HSE06 on r2SCAN geometries run on amorphous phase of InGaZnO4 (270 K/ps quench), Ga atom (bonded to 4 O; 3.68 Å from the defect) at an O vacancy holding one H (charge -1; as H on metal; the missing O was bonded to 2 In and 1 Zn; nearest metals In at 1.9 Å, In at 2.0 Å, In at 2.6 Å, Ga at 3.2 Å and Ga at 3.3 Å) (remark: such values missed their lab check; a learned potential made the glass; metals trap two of the electrons, and in HSE06 such forms are almost never as stable as charge +1; includes a lasting rearrangement of the glass; the sign means little, as η is near 1) finished: nuclear quadrupole coupling constant C_Q of ⁷¹Ga = -17.4 MHz
HSE06 on r2SCAN geometries run on amorphous In-Ga-Zn oxide (In:Ga:Zn = 1:1:2), Ga atom (bonded to 4 O at 1.81 to 1.90 Å), defect-free, quenched sample 3 (remark: such values missed their lab check; a learned potential made the glass) finished: nuclear quadrupole coupling constant C_Q of ⁷¹Ga = 31.5 MHz
r2SCAN run on Ga-Zn-O in the amorphous phase (Ga:Zn at. ratio 5:1), Ga atom (bonded to 5 O at 1.85 to 2.13 Å), no defects, quench #1 (remark: such values missed their lab check; a learned potential made the glass) finished: nuclear quadrupole coupling constant C_Q of ⁷¹Ga = 12.8 MHz, EFG tensor asymmetry = 0.66
r2SCAN run on amorphous Ga2O3 (a-Ga2O3), Ga atom (bonded to 5 O at 1.82 to 2.19 Å), no defects, quench #3 (remark: such values missed their lab check; a learned potential made the glass; the sign means little, as η is near 1) finished: nuclear quadrupole coupling constant C_Q of ⁷¹Ga = 21.5 MHz, EFG tensor asymmetry = 0.96
r2SCAN run on In-Ga-O in the amorphous phase (In:Ga at. ratio 1:5), Ga atom (bonded to 5 O; 3.91 Å from the defect) at interstitial H (charge +1; as a hydroxyl; nearest metals Ga at 2.3 Å, Ga at 2.4 Å, Ga at 2.5 Å, In at 3.1 Å and In at 3.2 Å) (remark: such values missed their lab check; a learned potential made the glass) finished: nuclear quadrupole coupling constant C_Q of ⁷¹Ga = -18.0 MHz, EFG tensor asymmetry = 0.71
LAK on r2SCAN geometries run on amorphous indium gallium zinc oxide with an atomic ratio of In:Ga:Zn = 1:3:2, Ga atom (bonded to 4 O; 3.69 Å from the defect) at an O vacancy holding one H (charge +1; as H on metal; the missing O was bonded to 2 Ga and 1 Zn; nearest metals Ga at 1.9 Å, Zn at 1.9 Å, Ga at 2.4 Å, Ga at 3.7 Å and Zn at 3.9 Å) (remark: such values missed their lab check; a learned potential made the glass) finished: nuclear quadrupole coupling constant C_Q of ⁷¹Ga = -24.6 MHz
r2SCAN run on amorphous In-Ga-Zn oxide (In:Ga:Zn = 1:3:6), Ga atom (bonded to 4 O; 2.96 Å from the defect) at interstitial H (charge -1; as H on metal; nearest metals Zn at 1.7 Å, Zn at 1.7 Å, Zn at 2.9 Å, Ga at 3.0 Å and Zn at 3.3 Å) (remark: such values missed their lab check; a learned potential made the glass; usually not the lowest form at this charge; includes a lasting rearrangement of the glass) finished: nuclear quadrupole coupling constant C_Q of ⁷¹Ga = -12.7 MHz, EFG tensor asymmetry = 0.68
r2SCAN run on amorphous indium gallium zinc oxide with an atomic ratio of In:Ga:Zn = 2:2:1, Ga atom (bonded to 5 O; 3.84 Å from the defect) at interstitial H (charge -1; as H on metal; nearest metals Ga at 1.8 Å, Zn at 1.9 Å, In at 2.0 Å, Ga at 3.3 Å and Zn at 3.7 Å) (remark: such values missed their lab check; a learned potential made the glass; usually not the lowest form at this charge) finished: nuclear quadrupole coupling constant C_Q of ⁷¹Ga = -16.5 MHz, EFG tensor asymmetry = 0.81